Simulation summary

Q: What does harmonic transition-state theory on RPBE//rev-vdW-DF2 give for the reaction IrCp(CO)2* → Ir(CO)2* + (Cp)* on Ir(100) (remark: it probably has a faster way to split)?
A: The log10(k_rev/s⁻¹) at 300 °C, per site at unit coverages is -0.8 and the log10 of the reaction probability per gas-surface collision at 300 °C is 0.0.

Task: estimate the harmonic transition-state theory on rev-vdW-DF2 result for the elementary step HCOOH* → CHOH* + O* on Rh(111) precovered with 1.9 cyclopentadienyl groups per nm² (supercell area of 1.57 nm²) (remark: this method missed its lab check on clean surfaces' barriers).
Answer: log10(k_rev/s⁻¹) at 300 °C, per site at unit coverages 6.0